First-principles data

According to r2SCAN+U, PuPb3O6 (space group R-3) has a ΔHf of -1.84 eV atom⁻¹.